Computed values

Q: What does r2SCAN meta-GGA give for Nb4Tl2C3 (P-3m1)?
A: The cell volume per atom is 15.0 A^3/atom.

Q: What does DFT (PBE) give for GdRbCs4Se4 (Pmmn)?
A: The cell volume per atom is 50.2 A^3/atom.

Q: What does HSE06 hybrid DFT give for Cu2CaS2 (I41/amd)?
A: The E_f is -1.08 eV per atom.

Task: estimate the r2SCAN meta-GGA result for Re2C (P63/mmc).
Answer: density ρ 18.48 g/cm3, cohesion energy 7.65 eV per atom and electronic density of states at the Fermi level N(E_F) 0.24 per eV per atom